Computed values

orthorhombic LaLuS₃ [#63] | PBE | cell volume per atom: 23.8 Å³/atom
LiYSn [Pnma] | r2SCAN | cell volume per atom: 23.2 Å³/atom
trigonal Zr₂N₂S [#164] | HSE06 | formation energy per atom: -1.87 eV/atom
double perovskite La₂FeCrO₆ [#148] | PBE | max. atomic moment: 3.63 μB | μ_0M_s: 0.19 T | lowest energy among non-FM spin configurations, referenced to FM: -145 meV per magnetic atom
orthorhombic MnCrTe₂Cl [#62] | r2SCAN+rVV10 | density: 5.38 g cm⁻³ | cohesive energy per atom: 3.48 eV/atom
MgZn2-type YTc₂ | r2SCAN | density: 8.60 g cm⁻³ | energy relative to competing phases: -135 meV/atom | cohesive energy per atom: 5.72 eV/atom | total DOS at the Fermi energy: 1.14 per eV per atom
cubic Cs₂NaMoBr₆ [#225] | r2SCAN+rVV10 | formation energy per atom: -1.55 eV/atom
orthorhombic YNiIr [#74] | r2SCAN | K0: 171 GPa
monoclinic Ba₅SnSbI₃ [#8] | HSE06 | theoretical band gap: 0.37 eV
LaNi2Ge2 [I4/mmm] | r2SCAN | density: 7.70 g cm⁻³ | energy relative to competing phases: -25 meV/atom | cohesive energy per atom: 4.90 eV/atom | total DOS at the Fermi energy: 0.79 per eV per atom
trigonal K₂Fe₇O₁₀ [#157] | the learned potential PET-OMATPES, at its own relaxed structure and not DFT's | volume V after geometry optimisation with a machine-learned force field: 13.70 Å³/atom | E_f (MLIP energies, MLIP-relaxed geometries): -1.445 eV/atom | ΔE_MLIP vs. competing phases (all phases MLIP-relaxed): 110 meV/atom
GeSiF8 [I41/a] | HSE06 | theoretical band gap: 8.66 eV
tetragonal MgRh₂H₆ [#139], compare: mixture | PBEsol against the same mixture | PBEsol decomposition energy ΔE_decomp (compound minus competing-phase mixture): 100 meV/atom
Co2CrAl [Fm-3m] | r2SCAN | density: 7.19 g cm⁻³ | energy relative to competing phases: 74 meV/atom | cohesive energy per atom: 4.33 eV/atom | total DOS at the Fermi energy: 0.53 per eV per atom
monoclinic SiPN₃ [#9], compare: mixture | PBEsol | V_PBEsol: 11.30 Å³/atom | E_form at the PBEsol level: -0.777 eV/atom
triclinic tellurium pentoxide (Te₂O₅) [#2] | r2SCAN+D4 | magnetic moment: 0.00 Bohr magnetons per atom